crystal	case	theory	remark	result
Ru(CH2CHCHCH2)(PhEt) adsorbed on Ru(0001) precovered with 1.3 PhEt per nm²	1.59 nm² cell, PhEt: ethylbenzene	rev-vdW-DF2	-	Bader net charge Q_ads -0.61 e; work function change upon adsorption, ΔΦ -0.35 eV; highest harmonic vibrational frequency of the adsorbate 3096 1/cm
Si(OEt)4 adsorbed on bare Mo(110)	associative (non-dissociative) adsorption at 0.89 nm⁻²	r2SCAN+rVV10	partly dissociated, with a bond stretched by over 18%	sum of the net atomic Bader charges over the adsorbate -1.00 e; adsorption-induced work function change -1.44 eV
FeCp2 adsorbed on α-cristobalite SiO2(101) with 4.9 single silanols per nm²	associative (non-dissociative) adsorption at 0.61 nm⁻²	r2SCAN+rVV10	-	sum of the net atomic Bader charges over the adsorbate 0.03 e; vacuum energy level shift on adsorption -0.46 eV
RhO(cod) adsorbed on Rh(111)	cod: 1,5-cyclooctadiene	rev-vdW-DF2	-	Bader net charge Q_ads -0.28 e; ΔΦ_ads at an area of 1.57 nm² per adsorbate -0.95 eV; highest harmonic vibrational frequency of the adsorbate 3038 1/cm